Simulation summary

We ran r2SCAN meta-GGA on the Sr_Hf-C_O associate in ferroelectric orthorhombic hafnium oxide (most stable configuration of each charge state) (remark: not checked against measurements) and found that its relaxation volume in charge state -1 with the Fermi level at the valence band maximum is 16.8 Å³ and its relaxation volume (charge state -1, electron reservoir at the CBM) is 15.1 Å³.